Simulation summary

## amorphous Hf38Zr24Ta21Nb17 oxide
r2SCAN with HSE06's shift results
remark: a learned potential made the glass
calculated Tauc optical gap: 4.50 eV
RI at 633 nm: 2.161

## amorphous Si0.5C0.5:H (24 at.% H, density 2.109 g/cm³)
r2SCAN with HSE06's shift results
remark: a learned potential made the glass; this method failed a lab check: refractive index
RI at 633 nm: 2.429

## amorphous As-Te-Ge-Se (27 at.% Te, 24 at.% Ge and 8 at.% Se, balance As)
r2SCAN results
remark: a learned potential made the glass
static dielectric constant: 19.5

## amorphous lanthanum zirconium silicon oxide (La0.6Zr0.31Si0.09O1.7)
r2SCAN+rVV10 results
remark: a learned potential made the glass
density (d): 5.725 g/cm³
E-modulus: 88.9 GPa
mean cationic coordination number ⟨CN⟩: 6.38
average distance between bonded atoms: 2.330 angstrom
formation energy relative to the pure elements: -3.66 eV per atom

## amorphous ITO (Sn:In = 65:35)
r2SCAN+rVV10 results
remark: a learned potential made the glass
density (d): 6.693 g/cm³
E-modulus: 120 GPa
mean cationic coordination number ⟨CN⟩: 5.84
average distance between bonded atoms: 2.099 angstrom
formation energy relative to the pure elements: -1.77 eV per atom

## amorphous Te-Ge-Se (30 at.% Ge and 15 at.% Se, balance Te)
r2SCAN with HSE06's shift results
remark: a learned potential made the glass
RI at 1550 nm: 3.836

## amorphous HfZrLaOxNy (Hf:Zr:La = 39:36:25, O:N = 94:6)
r2SCAN results
remark: a learned potential made the glass
static dielectric constant: 22.5

## amorphous Si65Zn18Al17 oxide
r2SCAN+rVV10 results
remark: a learned potential made the glass
density (d): 2.755 g/cm³
E-modulus: 74.7 GPa
mean cationic coordination number ⟨CN⟩: 4.02
average distance between bonded atoms: 1.711 angstrom
formation energy relative to the pure elements: -2.80 eV per atom

## amorphous Te-Ge-Si (35 at.% Ge and 16 at.% Si, balance Te)
r2SCAN results
remark: a learned potential made the glass
static dielectric constant: 23.6

## amorphous aluminum yttrium hafnium oxide (Al0.42Y0.33Hf0.25O1.625)
r2SCAN with HSE06's shift results
remark: a learned potential made the glass
calculated Tauc optical gap: 5.66 eV
RI at 633 nm: 1.896

## amorphous Sb49Ge19S32
r2SCAN+rVV10 results
remark: a learned potential made the glass
density (d): 4.922 g/cm³
E-modulus: 31.7 GPa
average coordination number: 2.96
average distance between bonded atoms: 2.617 angstrom
formation energy relative to the pure elements: -0.0493 eV per atom

## amorphous tantalum barium niobium oxide (Ta0.89Ba0.06Nb0.05O2.41)
r2SCAN results
remark: a learned potential made the glass
static dielectric constant: 19.3